Calculated properties

compound  symmetry  case  functional  remark  electron effective mass [m_e]
InSiTe3  -  2D slab, +1.5% in-plane biaxial strain  LDA  -  0.29
P4SO6  P21/c  at 1 GPa  LDA  -  1.34
C10H4N2S2  P-1  (010)-plane biaxial strain: +1%  HSE06+D3  doubtful  2.42
Se2S  P21  at 2 GPa  MN15-L  doubtful  0.50
Li3NbS2Se2  Cc  Cc ordered phase, 67% dissimilar pairs  PBEsol  -  1.70
Ba3ZrTi2O9  Pmm2  (010)-plane biaxial strain: +3%  r²SCAN  -  0.89
ZnAl2O4 spinel  Fd-3m  +1.5% shear strain between [001] and [110]  PBEsol  -  0.34
Ba3La4O9  R3  -  r²SCAN  -  0.66